## potassium tetrachloroferrate(III) in P2₁/c, (001) surface plane, t_film = 14.6 Å
DFT-LDA results
largest atomic spin magnetic moment: 3.852 μB

## VAlO₃ (110) surface in P2₁/m, t_film = 10.4 Å
HSE06 hybrid DFT results
remark: not the ground state
computed band gap: 3.02 eV